Simulation summary

[rVV10] SbOF in P21: highest Gamma-point phonon wavenumber of the calculated cell = 615.5 cm-1
[DFT-r2SCAN] GeSi5 in P3m1, at 1.5 GPa: ΔV/V0 = -1.541 %
[BEEF-vdW] Hf2ZrTe4SSe in Cm: density of states N(E) averaged over approximately EF ± 0.4 eV = 0.239 states/eV per atom, mixing enthalpy with respect to Cm Hf2ZrS5Se and Cm Hf2ZrTe5Se = 7.032 meV/atom
[r2SCAN+rVV10] CsCuAlF6 in C2, on the lattice of CsAgAlF6: net magnetic moment μ = 0.11 Bohr magnetons per atom
[r2SCAN+D3(BJ)] Sn3S2Se4 in P-3m1, +3% biaxial strain in the (0001) plane: lowest optical-branch frequency at the BZ center (negative for an imaginary mode) = 20.53 cm-1
[DFT-r2SCAN] Rb2SeCl4IBr in I4mm, +1.2% biaxial strain in the (110) plane: mean high-frequency relative permittivity = 3.757, direction-averaged n(0) = 1.938
[MACE-MPA-0 (machine-learned potential)] Cr4Al in C2/m: average volume per atom = 12.2 Å3/atom
[DFT-PBEsol] sodium hexafluorotitanate in P-62m (remark: doubtful: two programs disagree under PBEsol): total (electronic + ionic) dielectric constant = 19.7
[TM] Hf4Al3 in P6/mmm: density of states N(E) averaged over approximately EF ± 0.2 eV = 0.399 states/eV per atom
[v2-sregTM] AgAl3As2Se2 in P-4m2: orientationally averaged effective hole mass (harmonic average) = 0.419 mₑ
[DFT-PBEsol] SnSi2O6 in C2: total (electronic + ionic) dielectric constant = 5.9
[r2SCAN+rVV10] Au2WS4 in I-42m, on the lattice of Ag2WS4: calculated energy gap = 0.98 eV
[DFT-PBEsol] Y3Pd2Ga in P4/mmm: lowest optical-branch frequency at the BZ center (negative for an imaginary mode) = 64.05 cm-1, ab-plane electron-phonon resistivity at 300 K = 26.04 μΩ cm, electron-phonon coupling constant λ = 0.460, electron mean free path at 300 K = 4.971 nm
[DFT-r2SCAN] CsKAuCl in R3m: highest Gamma-point phonon wavenumber of the calculated cell = 128.9 cm-1
[HSE06+BSE] BN in Fmm2, +3.6% shear strain between [001] and [010]: binding energy of the first direct exciton = 0.748 eV, photon energy of the first optically allowed exciton resonance = 5.072 eV, n(589 nm) with excitonic effects = 2.193 [lab value: unstrained BN (hexagonal, P63/mmc): exciton binding energy = 150 meV (approximate); unstrained BN (zincblende, F-43m): refractive index = 2.1 (300 K)]
[PET-MAD-S 1.6 (machine-learned potential)] BeZn5Se6 in P3m1 (remark: without LO-TO splitting): maximum zone-center phonon frequency (no LO-TO splitting) = 522 cm-1
[DFT-PBEsol] beta1-Cu3Al, -1% uniaxial strain along [001] (remark: without LO-TO splitting): maximum zone-center phonon frequency (no LO-TO splitting) = 299 cm-1
[HISS] CoGa2Al6 in P-62m: calculated energy gap = 0.00 eV
[SG4] Zn2ScIn3O8 in R-3m: me* = 0.23 mₑ
[DFT-r2SCAN] NiCuIn4 in P4/mmm, at 6 GPa: average volume per atom = 18.9 Å3/atom
[DFT-HSE06] LiAgIn2Se2S2 in C2: average bond length from S to its 4 closest atoms = 2.501 angstrom, average bond length from Se to its 4 closest atoms = 2.605 angstrom
[DFT-PBEsol] TiCu2Ni2 in I4/mmm, on the lattice of TiCu2Al2: net magnetic moment μ = 0.30 Bohr magnetons per atom
[MACE-MPA-0 (machine-learned potential)] Mg2Zn3O5 in R3m: average volume per atom = 12.3 Å3/atom
[AM05] Rb4IBr3F4 in Amm2 (remark: doubtful: it includes the strain energy of another functional's geometry): mixing enthalpy with respect to I4/mmm RbBrF and I4/mmm RbIF = -4.421 meV/atom
[r2SCAN+SOC] LuScS2F2 in Imma: average volume per atom = 14.6 Å3/atom
[DFT (LDA)] TlPS2Se2 in P1 (remark: doubtful): orientationally averaged effective hole mass (harmonic average) = 0.516 mₑ
[DFT-PBEsol] BaSrAu4O4 in I-4m2: mean high-frequency relative permittivity = 7.037, direction-averaged n(0) = 2.653
[DFT-r2SCAN] Sr5CaGeO8 in Immm: average volume per atom = 16.3 Å3/atom
[MS-PBEl] MgTiN2 in R-3m: average volume per atom = 9.9 Å3/atom
[SevenNet-0 (machine-learned potential)] HgZn4S5 in I-4, +1.6% biaxial strain in the (001) plane: average volume per atom = 21.7 Å3/atom
[DFT-r2SCAN] In3AlN3Sb in R3m: formation energy per atom = -0.16 eV atom⁻¹
[DFT-HSE06] CaCu2Ge2 in I4/mmm (remark: doubtful: it includes the strain energy of another functional's geometry): formation energy per atom = -0.38 eV atom⁻¹